Computed values

compound; space group; case; theory; cell volume per atom [Å³ per atom]
Cd2HgZn3S6; P3m1; +2% biaxial strain in the (10-10) plane; PET-MAD-S 1.6+D3(BJ) (machine-learned potential); 23
LuCu₄Au; F4̄3m; -; hybrid DFT (HSE06); 15
ZrTi₂Co₆Ge₃; Immm; -; r²SCAN+rVV10; 13
ScPd₅P; P4/mmm; -; DFT (r2SCAN); 15
CaY₂SnO; P4/mmm; -; DFT (r2SCAN); 22
In2SbP; P-4m2; -; PET-MAD-S 1.6+D3(BJ) (machine-learned potential); 30
Mg₂Si₂P₃As; C2; -; PET-OMat-S (machine-learned potential); 22
InGa₃Te₄I₄; P1; -; r²SCAN+D3(BJ); 37
NaZnAs; P6₃/mmc; -; DFT (PBEsol); 22
MnAgZnIn; P4mm; -2.25% uniaxial strain parallel to [110]; AM05; 16
NbMoGe2Si2; Amm2; -; DFT (r2SCAN); 15
Ag₂CdSiSSe₃; Cm; -; BEEF-vdW; 26
Mg₄ZnSe₅; R3m; -1.5% uniaxial strain parallel to [11̄00]; DFT (r2SCAN); 25
NiPdSn; I4/mmm; -; vdW-DF3-opt1; 16
Hf₄Ge₄Se₃S; I4mm; -; hybrid DFT (HSE06); 18
Ba4H4At3Br; I4mm; -; DFT (PBEsol); 28